Calculations on anatase TiO2 co-doped with 2 La and 1 W on Ti sites per 8 formula units (energetically most favorable arrangement found, stress-free cell (P1), referred to ideal anatase axes with a ≤ b, mechanically clamped single-domain response at 0 K) with DFT (LDA) (remark: the same calculation in r2SCAN+rVV10 missed its lab check; the anatase cell is probably only metastable; the anatase cell is partly reconstructed) yield a middle principal static permittivity of 19.2 and a highest principal static permittivity of 24.2.